First-principles data

- Al(CH$_{3}$)$_{2}$Cl/IrAl(110) adsorption system (Al/Ir-terminated, 7.8 CH$_{3}$/nm² preadsorbed), 1.02 nm² surface supercell: rev-vdW-DF2 aluminum–carbon bond length in the adsorbate 1.96 Å, aluminum–chlorine bond length in the adsorbate 2.17 Å